Within transition-state theory on rev-vdW-DF2//r2SCAN+rVV10, the reaction aniline → NHPh* + H* (by N-H scission, opening one of the surface's Si-O bonds) on α-cristobalite SiO2(101) with 4.9 Si-H per nm² (1.63 nm² cell, gas at 10 Pa) (remark: this method missed its lab check on sticking probabilities; with estimated vibrations) is found to have a log10 of the surface reaction rate constant relative to the adsorbed state, k in s⁻¹, T = 250 °C of -5.3.